Si(100)-(2×1), with one OH and one H on each dimer, and every OH on the same side of the row, recoil ejection of Si(OH) from the surface, kick along the outward normal to the group Si(OH) as a whole, which has 3 Si-Si bonds to the surface and whose Si lies 2.04 Å below the highest atom, 1.18 nm² cell at 0 K, one trajectory after a recoil of 8.674 eV by r2SCAN molecular dynamics → kinetic energy of the Si(OH) along the normal (at 8.67 fs) 7.68 eV, kinetic energy of the Si(OH) along the normal (at 19.17 fs) 5.33 eV, kinetic energy of the Si(OH) along the normal (at 29.67 fs) 3.53 eV, kinetic energy of the Si(OH) along the normal (at 43.17 fs) 2.50 eV, kinetic energy of the Si(OH) along the normal (at 59.67 fs) 1.93 eV, kinetic energy of the Si(OH) along the normal (at 79.17 fs) 1.38 eV